1. Ag2ZnGeSe4 (I-42m): HSE06 V/N 25.2 Å3/atom
2. Au$_{2}$LuO$_{6}$Sc (P2/m): PBEsol lowest Γ-point phonon frequency excluding acoustic modes (imaginary reported as negative) 45.54 cm^-1
3. Al$_{7}$P$_{4}$Sb$_{3}$ (R3m), at the lattice parameters of Ga$_{7}$P$_{4}$Sb$_{3}$: HSE06 computed band gap 0.81 eV
4. AlMgSn$_{2}$Y (P3m1): vdW-DF3-opt1 heat of formation -0.38 eV atom⁻¹